First-principles data

| Formula | Symmetry | System | Theory | Remark | Result |
|---|---|---|---|---|---|
| V3Ru4Ni | I4/mmm | - | SevenNet-l3i5 (machine-learned potential) | - | bulk modulus 240 GPa |
| V-Mo-Mn compound V₂MoMn | #51 | - | vdW-DF | doubtful: it includes the strain energy of another functional's geometry | formation energy -0.14 eV/atom |
| wolframite-type MoNiO₄ | #13 | Ca atom occupying a Mo lattice site, 12.5% Ca | PBEsol+U | not the ground state | net spin moment of the cell 12 μB; largest spin moment on one atom 1.780 μB |
| nickel bismuth fluoride (NiBiF₅) | #15 | - | vdW-DF2 | not the ground state | largest spin moment on one atom 1.700 μB |
| anticotunnite Mg₂Si (001) surface | - | 8.0 Å film | optB86b-vdW | - | work function 3.66 eV |
| MoVSe2Te2 | P-6m2 | Ta substituting for V, 1 in 4 | r2SCAN+D3(BJ) | - | density of states within about 0.4 eV of the Fermi level 0.400 states/eV per atom; spin polarisation near the Fermi level 7.43 %; net spin moment of the cell 4.114 μB; largest spin moment on one atom 1.408 μB |
| Co2Ni3Al5 | C2/m | - | GGA-PBEsol | - | formation energy -0.63 eV/atom |
| SnSi₂Ge₃ (100) surface | #12 | 17.2 Å film, hydrogen-capped | HSE | - | ionization energy 4.73 eV |